Computed values

## ZnPS3 (No. 12)
rev-vdW-DF2 results
average electron effective mass: 0.27 mₑ

## SnGe3 (No. 160)
PBEsol results
a-axis length: 4.174 Å
c lattice constant: 20.49 Å
crystal density: 5.423 g/cm³
mean nearest-neighbour (NN) spacing: 2.511 Å
smallest separation between two non-hydrogen atoms: 2.460 Å